Calculated properties

We ran r²SCAN on Be2Zn3S5 (space group R3m) (at 2.5 GPa) and found that its calculated smallest direct gap is 3.504 eV.
We ran GGA-PBEsol on intermetallic Co2AlSn2 (space group P-3m1) and found that its formation enthalpy is -0.2 eV/atom.
We ran HSE12s on Sr2CaRuO6 (space group I4/m) (-0.8% biaxial strain in the (001) plane) and found that its maximum local spin moment is 1.240 Bohr magnetons, its total energy per atom referenced to zero strain is 1.302 meV per atom and its half-trace of the in-plane stress tensor (compression negative) is -1.972 GPa.
We ran MS1 on intermetallic Nb3In (space group Pm-3n) (ε_[110] = -0.75%, uniaxial) and found that its electronic DOS in a window of about ±0.2 eV centered on the Fermi energy is 1.428 states/eV per atom.
When Pd1 S2 Se2 W1 (space group C2/m) is calculated with HLE17, the electronic DOS in a window of about ±0.2 eV centered on the Fermi energy is 0.587 states/eV per atom.
We ran HSEsol on SiGeO4 (space group P21/c) and found that its calculated smallest direct gap is 5.112 eV.
We ran MACE-MPA-0 (machine-learned potential) on intermetallic Ir3Fe3Pd (space group Cmcm) and found that its compression modulus is 201 GPa.
When Heusler Co2MnGa (space group Fm-3m) (+3.6% isotropic strain within the (001) plane) is calculated with WC, the electronic DOS in a window of about ±0.2 eV centered on the Fermi energy is 0.666 states/eV per atom, the average v_F is 1.753 10⁵ m/s, the spin polarization P close to the Fermi level is 67.56 % and the maximum local spin moment is 2.625 Bohr magnetons. As measured, unstrained Co2MnGa (L21, Fm-3m) has an ordered moment of 3 μB (for Mn).
When C4F6 (space group R-3m) (+2% biaxial strain in the (0001) plane) is calculated with rVV10, the volume per atom is 14 Å³/atom.
When ScNi5 (space group P6/mmm) (+4.5% shear strain between [1-100] and [11-20]) is calculated with GGA-PBEsol, the electronic DOS in a window of about ±0.2 eV centered on the Fermi energy is 1.058 states/eV per atom, the spin polarization P close to the Fermi level is -16.60 %, the maximum local spin moment is 0.308 Bohr magnetons, the total energy per atom referenced to zero strain is 6.392 meV per atom and the shearing stress is 3.631 GPa.
We ran MACE-MPA-0 (machine-learned potential) on the thallium iridium bromide Tl2IrBr5 (space group P4/mmm) and found that its Hill shear modulus is 4.94 GPa, its VRH Young's modulus is 13.04 GPa, its stiffness matrix element C11 is 23.74 GPa, its stiffness matrix element C12 is 0.41 GPa, its stiffness matrix element C13 is 5.18 GPa and its stiffness matrix element C33 is 48.29 GPa.
When intermetallic TiWAl10 (space group P312) (+0.5% isotropic strain within the (0001) plane) is calculated with r²SCAN (remark: doubtful), the net spin moment is 0.1 μB per atom.
When Ag5Al4 (space group P-1) (-1.5% uniaxial strain along [001]) is calculated with AM05, the electronic DOS in a window of about ±0.2 eV centered on the Fermi energy is 0.203 states/eV per atom.
When Cd3 Pb3 S2 Se4 (space group P3m1) is calculated with GGA-PBEsol, the volume per atom is 31 Å³/atom.
When the gallium aluminum antimonide Ga5Al2Sb7 (space group I-4m2) is calculated with GGA-PBEsol, the electron effective mass is 0.02 m_e.
We ran revTPSS on intermetallic In3Sn (space group P63/mmc) and found that its formation enthalpy is 0.0 eV/atom.